Calculated properties

| Compound | Symmetry | Method | Result | experimental value |
|---|---|---|---|---|
| LiRhF₆ | R3̄ | DFT-PBE | maximum magnetic moment on an individual atom 0.93 Bohr magnetons; magnetization 0.21 T; magnitude of the spin polarization at the Fermi level 100 %; energetic preference for ferromagnetism over the lowest-lying alternative ordering 17 meV per magnetic atom | - |
| TiNbC₂ | I4₁/amd | DFT (r2SCAN) | volume per atom 10.7 A^3/atom | - |
| Co3V3O8 | Imm2 | DFT (r2SCAN) | crystal density 5.23 g cm⁻³; energy relative to competing phases 51 meV per atom; cohesive energy Ec 5.63 eV per atom; electronic density of states at the Fermi level N(EF) 0.24 per eV per atom | - |
| CaCuO₂ | Cmmm | DFT (r2SCAN) | crystal density 4.80 g cm⁻³; energy relative to competing phases 54 meV per atom; cohesive energy Ec 4.87 eV per atom | - |
| IrVO4 | Cc | r²SCAN+rVV10 | volume per atom 10.3 A^3/atom | - |
| TlScF6 | R-3 | DFT (r2SCAN) | shear modulus 18 GPa; elastic modulus (E) 39 GPa | - |
| Sr2FeO3F | P4/mmm | r²SCAN linear response | magnon bandwidth from linear-response theory 144 meV; Weiss temperature from linear-response exchange parameters -1262 K; spin-wave velocity vsw from linear-response theory 52.7 km/s | - |
| CoHBO₃ | P1̄ | DFT (r2SCAN) | magnetization M 0.00 μB/atom | - |
| RbMnAs | P4/nmm | DFT (r2SCAN) | magnetization M 0.00 μB/atom | - |
| La₆NiAl₂ | Immm | DFT (r2SCAN) | magnetization M 0.00 μB/atom | - |
| Ba3Hf2O7 | I4/mmm | hybrid DFT (HSE06) | calculated energy band gap 5.18 eV | - |
| cubic ruthenium ditelluride | - | optB86b-vdW | crystal density 8.88 g cm⁻³; electronic density of states at the Fermi level N(EF) 0.026 per eV per atom | density 9.066 g/cm³ (pyrite) |